DFT results

hexagonal Ca-Pd compound CaPd5 [P6/mmm], point defect Au_Pd (8-fold site), 1 out of 30 / GGA-PBEsol / substitution energy: -0.21 eV
GaAl4P5 [I-4], neutral Al vacancy, 30-atom cell / DFT-LDA (remark: doubtful: the moment doesn't fit the electron count, so bands are partly filled on this k-mesh) / net spin magnetization integrated over the cell: 2.771 Bohr magnetons / largest atomic spin magnetic moment: 0.196 Bohr magnetons
beta-Co, neutral point defect C_i, 27-atom cell, chemical potentials of the pure elements / GGA-PBEsol / E_f: 0.47 eV
(100) tetragonal Ni2YB2C surface [I4/mmm], 7.0 Å thick film / GGA-PBEsol / mean distance to the closest neighbouring atom: 1.822 Å / vertical distance between the film's topmost and bottommost nuclei: 5.461 Å / shortest interatomic distance: 1.457 Å
(11-20) rhombohedral Zn2SSe surface [R3m], 5.8 Å thick film / GLLB-SC / calculated Eg (direct): 3.889 eV
B1 SrTe / r²SCAN / a: 6.706 Å [experimental value: a = 6.65 Å (rock salt)]
monoclinic WSSe [Pm], nanosheet, 3-layer / PBE+D3(BJ) / cleavage energy: 0.64 J/m^2
cubic MgO (magnesium oxide) [F-43m], (110) surface, 6.4 Å thick film / HSE06@PBE / ionization energy: 6.92 eV [experimental value: MgO (Fm-3m): ionisation energy 6.7 eV (MIES)]
trigonal Ga3SbAs2 [P3m1], neutral point defect V_As (site 1 of 4), supercell size: 48 atoms / GGA-PBEsol / mean radial displacement of the defect's first coordination shell (positive outward): -0.358 Å / greatest distance moved by any host atom: 0.734 Å
HfZrCN [R3m], (11-20) surface, 8.1 Å film / GGA-PBEsol / mean distance to the closest neighbouring atom: 2.185 Å / vertical distance between the film's topmost and bottommost nuclei: 6.455 Å / shortest interatomic distance: 2.118 Å
(110) cubic Cs surface [Fm-3m], 10.7 Å thick film / PBE+D3(BJ) / calculated bandgap energy: 0.00 eV [experimental value: bulk Cs (bcc, Im-3m): band gap 0 eV (a metal, no gap)]
zinc-blende InP / HSE06@PBE / calculated Eg (direct): 1.114 eV [experimental value: band gap 1.34 eV (zincblende, 300 K, direct)]
monoclinic TaSSe [P21/m], nanosheet, 2-layer / PBE+D3(BJ) / cleavage energy: 0.56 J/m^2
1T-HfS2 [P-3m1], sheet, 4 layers / PET-OMat-S+D3(BJ) (machine-learned potential) / cleavage energy: 0.43 J/m^2
W2C [Pbcn], (001) surface, 10.4 Å film / GGA-PBEsol / mean distance to the closest neighbouring atom: 2.080 Å / vertical distance between the film's topmost and bottommost nuclei: 8.952 Å / shortest interatomic distance: 2.059 Å
tetragonal Mn3Fe3GaAs (manganese iron gallium arsenide) [P-4m2] / GGA-PBEsol / V/N: 11.6 A^3/atom